Simulation summary

According to DD-PBE0 on HSE06 geometries, molybdenum at an interstitial site (Mo<sub>i</sub>) in diamond cubic Si in Fd-3m (charge +1, spin 1/2, about C3v symmetry, nucleus: Si with 4 Si at 2.35 to 2.36 Å, 4.52 Å from the atom with the most spin, mean of 3 alike) (remark: sensitive to the k-mesh; the isotropic part lacks core polarization) has a ²⁹Si isotropic hyperfine coupling constant of -6.01 MHz and a b(²⁹Si) (A∥ = a + 2b) of -0.36 MHz.